| Compound | Space group | System | Method | Remark | Result | measured |
|---|---|---|---|---|---|---|
| Pb₆SSeTe₄ | Cm, no. 8 | - | r2SCAN+rVV10 | doubtful: it includes the strain energy of another functional's geometry | energy of formation -0.55 eV per atom | - |
| YZnIn | P63/mmc | - | PET-MAD-S 1.6 (machine-learned potential) | without LO-TO splitting | top optical phonon 194 cm⁻¹ | - |
| Pd$_5$Si (palladium silicide) | #65 | - | r2SCAN meta-GGA | - | volume 14.8 Å³ per atom | - |
| η-AuSn$_4$ | #68 | +2.4% uniaxial strain along [100] | DFT (PBEsol) | - | density of states within about 0.2 eV of the Fermi level 0.462 states/eV per atom; uniaxial stress, positive in tension 1.407 GPa | - |
| AuSbTe | C2/c | - | HISS | - | mean electron mass 0.59 electron masses | - |
| Xe | P63/mmc | -3.6% biaxial strain in the (0001) plane | rVV10 | - | volume 51.2 Å³ per atom | - |
| CrPt$_5$ intermetallic | #65 | - | PET-OMat-S (machine-learned potential) | - | bulk modulus 220 GPa | - |
| Nb$_2$MoNi intermetallic | #225 | - | SOGGA11 | - | lowest optical phonon at the zone centre (negative if imaginary) 137.2 cm⁻¹ | - |
| UGeS | #129 | - | DFT (PBEsol) | - | bulk modulus 112 GPa | - |
| Nb$_{10}$PdPt intermetallic | #12 | - | DFT (PBEsol) | - | energy of formation -0.18 eV per atom | - |
| C3H12AlN | R3m | - | HSE06+D3(BJ) | doubtful | hole mass (harmonic mean over directions) 3.507 m_e | - |
| ordered ScSi$_{1.25}$Ge$_{0.75}$ | #8 | - | PET-OMat-S (machine-learned potential) | without LO-TO splitting | top optical phonon 369 cm⁻¹ | - |
| ordered Sn$_{0.5}$Ge$_{0.5}$O | #7 | - | HSE06 hybrid DFT | - | calculated band gap 2.46 eV | - |
| Sr4Te3 | R-3m | - | HSE06 hybrid DFT | - | volume 41.2 Å³ per atom | - |
| Pb2FeNbO6 | Fm-3m | +0.8% uniaxial strain along [110] | r2SCAN meta-GGA | not the ground state | largest spin moment on one atom 4.137 μB; energy relative to the unstrained cell 0.491 meV/atom; uniaxial stress, positive in tension 1.703 GPa | unstrained PbFe0.5Nb0.5O3 (alloy, rhombohedral perovskite, R3): ordered moment 0.8 μB (polycrystal, for Fe, 77 K, neutron diffraction) |
| YCrGa$_5$ intermetallic | #123 | no spin | DFT-LDA | - | density of states within about 0.4 eV of the Fermi level 0.771 states/eV per atom | - |
| RuIrNi$_4$Al$_2$C | #123 | +1.2% uniaxial strain along [110] | SevenNet-0 (machine-learned potential) | - | volume 11.8 Å³ per atom | - |
| CuCl$_2$ (copper chloride) | - | two-dimensional (2D) nanosheet, +2.4% uniaxial strain in its plane, at right angles to a shortest lattice vector, other dimensions held | DFT-LDA | doubtful | work function 6.75 eV | - |
| PbSiP$_2$ | #122 | - | HSE12s | - | calculated band gap 0.19 eV | - |
| AgCu2Cl4 | P-42m | - | r2SCAN meta-GGA | - | volume 23.4 Å³ per atom | - |
| C3IN | P21/m | on the lattice of C3BrN | DSH | - | calculated smallest direct gap 5.204 eV | - |
| Ti2NbCo3 | Amm2 | - | DFT (PBEsol) | - | longest distance from Ti to its first shell of neighbours 2.877 Å | - |
| NaMnBi intermetallic | #129 | - | HSE06 hybrid DFT | - | calculated band gap 1.21 eV | - |
| Ru$_3$CoCu$_6$Al$_2$ intermetallic | #8 | - | HSE06 hybrid DFT | doubtful | energy of formation -0.10 eV per atom | - |
| PbZn$_3$Se$_3$Te | #44 | - | r2SCAN meta-GGA | - | volume 26.9 Å³ per atom | - |
| Cd$_2$Cu$_5$S$_7$ (cadmium copper sulfide) | #160 | - | DFT (PBEsol) | - | energy of formation -0.26 eV per atom | - |
| ordered TaNiAl$_{0.5}$In$_{0.5}$ | #115 | - | r2SCAN+rVV10 | - | calculated smallest direct gap 0.324 eV | - |
| Ru$_2$Ni intermetallic | #12 | - | SevenNet-0 (machine-learned potential) | - | volume 13.0 Å³ per atom | - |
| CsInVCl$_6$ (cesium indium vanadium chloride) | #149 | spins up-down-up-down | HSE06 hybrid DFT | - | largest spin moment on one atom 2.616 μB; energy relative to the parallel start -0.016 meV per V atom | - |
| ErCu₂As₂ | P-3m1, no. 164 | - | MACE-MPA-0 (machine-learned potential) | - | bulk modulus 98 GPa | - |
| Mn2Co2Al7 | C2/m | +2% biaxial strain in the (001) plane | PBEsol+DMFT | - | calculated band gap 0.00 eV | - |
| ordered Al$_{0.5}$In$_{0.5}$SiTe$_3$ | #149 | - | HSE06+D3 | - | density 5.268 g/cm³; mean distance to the nearest neighbour 2.541 Å; lattice constant a 6.938 Å; lattice constant c 7.285 Å; mean distance from the Te site to its first shell of neighbours 2.503 Å | - |